Simulation summary

Crystal, Space group, Case, Method, Remark, Result
YAl3N4, Cm, "interstitial Ni, an ordered alloy, with the pure elements as reservoirs", rev-vdW-DF2 with HSE06 band edges, a lower state may be missing; not checked against measurements, formation energy with Fermi level in mid gap 2.12 eV; most stable charge with Fermi level in mid gap 0.00 e
"TiSi(210) surface reaction SiBr2CH3* → SiBrCH3* + Br* (Si-terminated slab, cell edges b < c < a)", -, -, harmonic transition-state theory on rev-vdW-DF2, this method missed its lab check on barriers, "log10 of the forward rate constant in s⁻¹ (200 °C) 12.0; log10 of the forward rate constant in s⁻¹ (300 °C) 12.2; log10 of the forward rate constant in s⁻¹ (400 °C) 12.3; log10 of the backward rate constant in s⁻¹ (300 °C, per site at unit coverages) 12.1"